When an OsYBa2O6(110) slab (Fm-3m, no. 225) (11.8 Å thick film) is calculated with r²SCAN (remark: not the ground state), the vacuum work function is 3.36 eV.
When an In2AsBi(110) slab (I-42d, no. 122) (9.2 Å thick film) is calculated with GGA-PBEsol, the surface energy σ is 0.41 J/m^2.
When a Ga2SSeTe(010) slab (Cm, no. 8) (3.9 Å thick film) is calculated with HISS, the E_vac − E_VBM is 6.41 eV.
We ran HSE on cubic strontium tin oxide and found that its calculated electronic band gap is 3.16 eV. In experiments on SrSnO3 (perovskite, Pnma), the optical gap is 4.06 eV.
We ran BEEF-vdW on a He_{i}× center in Ag3Ba5 (Fmmm, no. 69) (simulation box of 32 atoms) and found that its density of states N(E) averaged over approximately EF ± 0.4 eV is 1.011 states/eV per atom.
We ran r²SCAN on a V_{Ga}× center (site 1 of 4) in Al5Ga5CdO16 (Cm, no. 8) (simulation box of 27 atoms) and found that its total magnetic moment per cell is 3 μ_B and its maximum spin magnetic moment on a single atom is 0.590 μ_B.
When Br substituting for Te (site 5 of 6) in Mg2Cd5STe6 (Cm) (1 in 12) is calculated with GGA-PBEsol, the substitution energy E_sub is 0.28 eV.
We ran PBEsol+DMFT on MnHf (Fd-3m, no. 227) and found that its highest long-lived on-site d-electron moment in the paramagnetic (PM) phase is 0.697 μ_B and its max. instantaneous d moment is 2.168 μ_B.